GGA-PBEsol predicts that CaCd2As2 (space group P-3m1) has a shear modulus (VRH average) of 31.84 GPa, a Young's modulus E in the Hill approximation of 80.36 GPa, an elastic tensor component C11 of 110.0 GPa, an elastic tensor component C12 of 39.73 GPa and an elastic tensor component C13 of 31.01 GPa.
r²SCAN gives MgLi2SiTe4 (space group I-42m) an E_form of -0.74 eV per atom.